Task: estimate the r²SCAN result for In at the Σ5 (001) twist grain boundary in fcc Cu (substituting for Cu 1.1 Å from the boundary plane, one solute atom per 0.64 nm²) (remark: this method missed its lab check).
Answer: energy of the segregated solute minus that of the solute on a substitutional site in bulk Cu -0.44 eV